Calculated properties

| formula | case | theory | remark | ΔE_diss(0 K) [eV] |
|---|---|---|---|---|
| dissociation of In(OSiH3)⁻ into In⁻ and SiH3O in the gas phase | - | ωB97M-V//ωB97X-D3(BJ) | not checked against measurements; an atom's spin-orbit lowering may be too small | 4.46 |
| the gas-phase dissociation Ru(CO)2(PMe3)⁺ → Ru(CO)2⁺ + PMe3 | - | ωB97M-V//ωB97X-D3(BJ) | not checked against measurements; far from the other functionals | 2.96 |
| the gas-phase dissociation GaMe2(OtBu)⁺ → GaMe(OtBu)⁺ + CH3 | - | ωB97M-V//ωB97X-D3(BJ) | not checked against measurements | 0.92 |
| the gas-phase dissociation Co(NMe2)⁻ → Co + NMe2⁻ | - | ωB97M-V//ωB97X-D3(BJ) | not checked against measurements | 2.86 |
| removal of a neutral NH2 fragment from SnF(NH2)3⁺ in vacuum to leave SnF(NH2)2⁺ | - | ωB97M-V//ωB97X-D3(BJ) | not checked against measurements | 1.69 |
| loss of Cl⁻ from gaseous C2Cl4⁻ to give CCl2CCl | parent molecule: tetrachloroethylene | ωB97M-V//ωB97X-D3(BJ) | not checked against measurements | 0.84 |
| gas-phase dissociation MgCl(NEt2)⁺ → Mg(NEt2) + Cl⁺ | - | ωB97M-V//ωB97X-D3(BJ) | not checked against measurements | 10.61 |
| gas-phase dissociation CH2FCHF2⁻ (in loosely held pieces) → CHF2 + CH2F⁻ | parent molecule: 1,1,2-trifluoroethane | ωB97M-V//ωB97X-D3(BJ) | not checked against measurements; the ion is at best metastable | 3.32 |
| RhF(OH)⁺ → F⁺ + Rh(OH) in the gas phase | - | ωB97M-V//ωB97X-D3(BJ) | not checked against measurements | 11.82 |
| reaction TeO⁺(g) → Te⁺(g) + O(g) | - | ωB97M-V//ωB97X-D3(BJ) | not checked against measurements | 3.23 |
| loss of H⁻ from gaseous TiH2Cl⁻ to give TiHCl | - | ωB97M-V//ωB97X-D3(BJ) | not checked against measurements | 3.34 |
| the gas-phase dissociation BClI2⁻ → BI2 + Cl⁻ | - | ωB97M-V//ωB97X-D3(BJ) | not checked against measurements | 2.48 |
| gas-phase dissociation ZnCl(OPh)⁺ → Zn(OPh)⁺ + Cl | - | ωB97M-V//ωB97X-D3(BJ) | not checked against measurements; a ground state's spin is unsure | 4.01 |
| gas-phase dissociation As(OMe)⁺ → As + OCH3⁺ (rearranged) | - | ωB97M-V//ωB97X-D3(BJ) | not checked against measurements | 1.92 |
| the gas-phase dissociation SiH2(NHtBu)⁺ → SiH(NHtBu) + H⁺ | - | ωB97M-V//ωB97X-D3(BJ) | not checked against measurements | 9.37 |
| gas-phase reaction Fe(CO)⁺ → Fe + CO⁺ | - | ωB97M-V//ωB97X-D3(BJ) | not checked against measurements; unsure, as CCSD(T) disagrees | 7.82 |
| gas-phase dissociation ZnH(tBu)⁻ → ZnH⁻ + tBu | - | ωB97M-V//ωB97X-D3(BJ) | not checked against measurements; the ion is at best metastable | 1.36 |
| the gas-phase dissociation ZnEt(vinyl)⁻ → ZnEt + C2H3⁻ | - | ωB97M-V//ωB97X-D3(BJ) | not checked against measurements; the ion is at best metastable | 2.30 |
| breakup of free SnH2(C2H4)⁺ into the C2H4⁺ fragment ion and its neutral partner SnH2 | - | ωB97M-V//ωB97X-D3(BJ) | not checked against measurements | 3.07 |
| gas-phase reaction TiCl4(AsH3)⁻ → TiCl3(AsH3)⁻ + Cl | - | ωB97M-V//ωB97X-D3(BJ) | not checked against measurements; far from the other functionals | 4.16 |
| gas-phase dissociation MoO2Cl(OMe)⁻ → MoO2Cl + OCH3⁻ | - | ωB97M-V//ωB97X-D3(BJ) | not checked against measurements | 4.66 |
| gas-phase dissociation nBuSH⁺ → nPr⁺ (rearranged) + CH2SH | parent molecule: 1-butanethiol | ωB97M-V//ωB97X-D3(BJ) | not checked against measurements | 1.62 |
| gas-phase dissociation YH(OEt)2⁻ → Y(OEt)2 + H⁻ | - | ωB97M-V//ωB97X-D3(BJ) | not checked against measurements | 2.70 |
| gas-phase dissociation SnHEt3⁺ → SnEt3⁺ + H | - | ωB97M-V//ωB97X-D3(BJ) | not checked against measurements | 1.13 |